formula  symmetry  functional  net magnetic moment [μB per atom]
fluorite-type nickel disilicide  -  r2SCAN+rVV10  0.00
Th2HfTe3S3  P-62m  r2SCAN+rVV10  0.00
cadmium pyrophosphate  C2/m, monoclinic  PBE0  0.00
Sr3LaRhO6  R-3c  DFT-r2SCAN  0.00
K₃Na₂AlO₄  P1, triclinic  DFT-r2SCAN  0.00
YBiCl₆  R3̄, rhombohedral  r2SCAN+rVV10  0.00
zinc perrhenate  P3̄m1, trigonal  DFT-r2SCAN  0.00
BiCdO₂I  Amm2, orthorhombic  HSE06+D3  0.00
Th₅O₈Te₂  I4/mmm, tetragonal  DFT-PBEsol  0.00
A15 V₃Pt  -  DFT-PBE  0.00
KCaBi  Pnma, orthorhombic  DFT-r2SCAN  0.00
BaPt  Cmcm, orthorhombic  DFT-r2SCAN  0.00